DFT results

* 4H-CSi, phosphorus atom occupying a silicon lattice site complexed with a fluorine atom occupying a carbon lattice site, 4H polytype, charge +1, spin 1/2, on the hexagonal site of Si and the quasi-cubic site of C, about C1 symmetry, nucleus: C with 4 Si at 1.88 to 1.89 Å, 1.88 Å from the atom with the most spin: HSE06 ¹³C isotropic hyperfine parameter a_iso 8.75 MHz, axial component b of the carbon-13 hyperfine tensor (A∥ = a + 2b) 3.29 MHz, Voronoi atomic spin population ρ 0.037 electrons, N_s↑ − N_s↓ in the atom's PAW sphere 0.001 electrons, PAW-sphere p spin population of the atom 0.010 electrons